* wurtzite ZnS in P6_3mc, (10-10) face, slab thickness = 13.3 Å: GGA-PBEsol CBM depth below vacuum 3.96 eV [measured: ZnS (zincblende, F-43m): electron affinity 3.9 eV]
* Sb2Se3 in Pnma, two-dimensional (2D) nanosheet, layer number N = 1: r2SCAN+rVV10 CBM depth below vacuum 4.32 eV [measured: Sb2Se3 (Pnma): electron affinity 4.15 eV]
* CrTiCl6 in C2, two-dimensional (2D) nanosheet, layer number N = 1: rev-vdW-DF2 CBM depth below vacuum 5.32 eV
* YIn2N3 in Immm, (010) surface, 9.7 Å film: vdW-DF-C09 CBM depth below vacuum 3.72 eV
* In2O3, (0001) film, about 10 Å thick: GGA-PBEsol CBM depth below vacuum 5.18 eV
* rutile GeO2 in P42/mnm, (100) surface, 4.4 Å film: RPBE CBM depth below vacuum 5.64 eV
* MnCdTe2 in R3m, (11-20) face, slab thickness = 6.9 Å: GGA-PBE (remark: not the ground state) CBM depth below vacuum 4.38 eV
* GaInS3 in R32, (10-10) face, slab thickness = 7.4 Å: HSE06@PBE CBM depth below vacuum 4.58 eV
* Bi3SbSe2Te4 in Cm, two-dimensional (2D) nanosheet, layer number N = 1: PBE+D3(BJ) (remark: doubtful) CBM depth below vacuum 4.70 eV
* ordered Ga0.5Al0.5Te in P3m1, two-dimensional (2D) nanosheet, layer number N = 1: HSE06@PBE (remark: doubtful) CBM depth below vacuum 3.36 eV
* Zn2CaAsSb in P3m1, (11-20) face, slab thickness = 4.3 Å: r2SCAN meta-GGA CBM depth below vacuum 2.98 eV
* FeCuOSe in P3m1, (11-20) face, slab thickness = 5.2 Å: revPBE (remark: not the ground state) CBM depth below vacuum 4.61 eV
* MoTiWS6 in Cm, two-dimensional (2D) nanosheet, layer number N = 1: PBE+D3(BJ) CBM depth below vacuum 5.73 eV
* ordered Sc0.8Al0.2N in I4/mmm, (110) face, slab thickness = 6.6 Å: GGA-PBEsol CBM depth below vacuum 3.18 eV
* Al3NPAs in P3m1, (11-20) face, slab thickness = 7.3 Å: r2SCAN meta-GGA CBM depth below vacuum 3.79 eV
* ordered AlP0.5As0.5 in Pmn2_1, (100) face, slab thickness = 5.9 Å: GGA-PBEsol CBM depth below vacuum 5.20 eV